First-principles data

When a neutral interstitial H atom in Al3 W1 in C2/m, #12 (32-atom supercell, W-rich conditions) is calculated with hybrid DFT (HSE06) (remark: doubtful: it includes the strain energy of another functional's geometry), the energy of formation is 0.6 eV.
When a Sc atom occupying a W lattice site in a sheet of tungsten(IV) selenide (WSe<sub>2</sub>) (8.33% Sc substitution) is calculated with DFT (r2SCAN), the work function Φ is 5.3 eV.
When As1 Ga1 In1 Sb1 in P3m1, #156 is calculated with DFT (r2SCAN), the elastic stiffness coefficient c<sub>44</sub> is 23.93 GPa, the Voigt-Reuss-Hill Poisson ratio ν<sub>VRH</sub> is 0.265, the polycrystalline P-wave velocity is 4.181 km/s, the transverse elastic wave velocity in the polycrystal is 2.363 km/s and the Θ<sub>D</sub> (elastic) is 255.7 K.
We ran HSE12s on In1 Ni2 Pd1 Sb1 in P3m1, #156 and found that its DOS near E<sub>F</sub> (about ±0.4 eV) is 0.381 states/eV per atom.
We ran DFT (r2SCAN) on Ge4 Hf2 Ni4 Ti1 in Immm, #71 and found that its DOS near E<sub>F</sub> (about ±0.4 eV) is 0.407 states/eV per atom.
When a neutral As vacancy (site 3 of 3) in Ga6AlAs5Sb2 in I-4m2 (28-atom cell) is calculated with BEEF-vdW (remark: doubtful), the M<sub>tot</sub> per cell is 0.447 Bohr magnetons and the maximum local spin moment is 0.045 Bohr magnetons.
We ran DFT (PBEsol) on the (10-10) surface of Ag2V3S6Se in P-62m (14.1 Å film) and found that its work function Φ is 4.7 eV.
We ran HLE17 on Al2 C1 S1 in P-4m2, #115 and found that its theoretical widest gap in the density of states around E<sub>F</sub> is 1.228 eV and its theoretical HOMO-LUMO gap is 1.228 eV.
When Pb substituting for As (3-fold site) in As3Se2 in R-3m (1 in 21) is calculated with DFT (LDA) (remark: doubtful: it includes the strain energy of another functional's geometry), the substitution energy is -0.3 eV.
We ran DFT (r2SCAN) on a N atom occupying an O lattice site (3-fold site) in Mg3 O8 Si2 Zn1 in R-3m, #166 (1 in every 16 substituted) and found that its M<sub>tot</sub> per cell is 1 Bohr magnetons and its maximum local spin moment is 0.550 Bohr magnetons.
When S1 Zr3 in I-4, #82 is calculated with PET-OMat-S (machine-learned potential), the elastic stiffness coefficient c<sub>44</sub> is 50.81 GPa, the Voigt-Reuss-Hill Poisson ratio ν<sub>VRH</sub> is 0.298, the polycrystalline P-wave velocity is 5.338 km/s, the transverse elastic wave velocity in the polycrystal is 2.862 km/s and the Θ<sub>D</sub> (elastic) is 353.7 K.
When the (010) surface of S5 Sc4 Se1 in C2/m, #12 (5.5 Å thick film) is calculated with hybrid DFT (HSE06), the average nearest-neighbor distance ⟨d<sub>NN</sub>⟩ is 2.440 Å, the film thickness measured between the outermost atomic centers is 5.716 Å and the smallest interatomic separation is 2.387 Å.
When a P atom occupying an O lattice site (site 1 of 4) in Hf3 O8 Sn1 in P2, #3 (1 in every 16 substituted) is calculated with SCAN+rVV10, the M<sub>tot</sub> per cell is 1 Bohr magnetons and the maximum local spin moment is 0.336 Bohr magnetons.
We ran HSE06@PBE on neutral interstitial Cd in Cd1 Mg4 O6 Zn1 in Cm, #8 (supercell of 36 atoms) and found that its theoretical widest gap in the density of states around E<sub>F</sub> is 1.788 eV and its theoretical HOMO-LUMO gap is 1.768 eV.
When a Zn atom occupying a Ga lattice site in Bi1 Ga1 O3 in P2<sub>1</sub>/c, #14 (1 in every 8 substituted) is calculated with hybrid DFT (HSE06), the theoretical widest gap in the density of states around E<sub>F</sub> is 3.016 eV, the theoretical HOMO-LUMO gap is 1.262 eV, the M<sub>tot</sub> per cell is 1 Bohr magnetons and the maximum local spin moment is 0.217 Bohr magnetons.
When a neutral Ag-on-Au antisite in Pd6AuAg in P4/mmm (32-atom cell) is calculated with DFT (r2SCAN), the DOS near E<sub>F</sub> (about ±0.4 eV) is 1.030 states/eV per atom.